Computed values

Task: estimate the DFT (r2SCAN) result for a Ti2Zr2N3(0 0 1) slab (C2/m, no. 12) (10.2 Å film).
Answer: density of states N(E) averaged over approximately EF ± 0.2 eV 0.542 states/eV per atom

Q: What does PET-OMAD-S (machine-learned potential) give for Ge substituting for Al (next to 6 C) in Al2CO (R-3m) (1 in 16)?
A: The energy of substitution is 2.6 eV.

Task: estimate the HSE06+D3(BJ) result for SnZr2Hf2Se10 (P-3m1, no. 164).
Answer: calculated largest spacing between adjacent energy levels near the Fermi level 1.046 eV and calculated E_gap (HOMO-LUMO) 1.046 eV

Task: estimate the hybrid DFT (HSE06) result for a neutral missing barium atom (VBa) in Sn4Au3Ba2Ge (P-4m2, no. 115) (30-atom cell).
Answer: density of states N(E) averaged over approximately EF ± 0.4 eV 0.364 states/eV per atom

Task: estimate the rMS-RPBEl result for an In2Rh(1 1 1) slab (Fm-3m, no. 225) (3.6 Å film).
Answer: E_vac − EF 4.1 eV

Q: What does DFT (r2SCAN) give for a neutral missing tellurium atom (Va_Te) (site 7 of 10) in Pd3VHfTe10 (P1, no. 1) (30-atom cell)?
A: The density of states N(E) averaged over approximately EF ± 0.4 eV is 0.408 states/eV per atom, the spin polarization near the Fermi level is 15.87 %, the total spin moment ms of the cell is 2.803 μ_B and the largest on-site spin moment is 1.766 μ_B.

Task: estimate the hybrid DFT (HSE06) result for a boron substitutional on carbon (BC) in Ti2CSb (R-3m, no. 166) (1 in 7).
Answer: energy of substitution 0.7 eV

Task: estimate the hybrid DFT (HSE06) result for Ca4Bi3SbO14 (C2/m).
Answer: formation energy -1.8 eV atom⁻¹

Task: estimate the hybrid DFT (HSE06) result for a neutral missing niobium atom (VNb) in a sheet of MoNbSe4 (36-atom cell).
Answer: E_vac − EF 5.5 eV

Q: What does PET-OMAD-S (machine-learned potential) give for Sn2Mg2Sr (P4/nmm, no. 129) (remark: without LO-TO splitting)?
A: The maximum zone-center phonon frequency (no LO-TO splitting) is 292 1/cm.

Q: What does hybrid DFT (HSE06) give for a carbon substitutional on nitrogen (CN) (next to 1 Al and 3 Ga) in ordered In0.125Ga0.625Al0.25N (P-4m2, no. 115) (1 in 16) (remark: doubtful: the cell isn't fully relaxed)?
A: The energy of substitution is 4.3 eV.

Q: What does DFT (LDA) give for an antimony substitutional on arsenic (SbAs) in tilasite (MgCaAsO4F) (1 in 4) (remark: doubtful: it includes the strain energy of another functional's geometry)?
A: The energy of substitution is 1.2 eV.